First-principles data

When the F_i–Cd_Ga pair in wurtzite gallium nitride (charge -1, spin 1/2, about C1 symmetry, nucleus: Ga with 4 N at 1.88 to 1.95 Å, 1.88 Å from the atom with the most spin) is calculated with PBEsol on HSE06 geometries (remark: the isotropic part lacks core polarization), the ⁶⁹Ga isotropic hyperfine coupling is -87.4 MHz and the anisotropic part (A∥ − a_iso)/2 of the ⁶⁹Ga hyperfine interaction is 5.69 MHz.